Calculated properties

Compound & Symmetry & System & Theory & Remark & Result \\
\hline
H interstitial (H_i) near the interface, m-HfO$_2$(001) on a-SiO$_2$ & - & 1.6 Å into the amorphous SiO2 from interface 1, bonded to 1 O at charge +1, bonded to 1 Si at charge -1 & DFT-HSE06 & one site in one model; the H stays a proton, with its electrons on the stack's own atoms; this method missed its lab check & one third of the trace of the 29Si hyperfine tensor A, atom with the most spin, charge state 0 -1037.2 MHz \\
Si & Fd$\bar{3}$m & ordered alloy with magnesium at a site fraction x = 1/16 on the silicon sublattice, neutral Si15Mg cell of symmetry F-43m, in shear on (111) along [11-2], other stresses relaxed & HSE06 on r²SCAN geometries & not checked against measurements; the functionals may not fail in the same way; earlier instabilities weren't tested & ideal shear strength (estimated at the r2SCAN peak strain) 6.07 GPa \\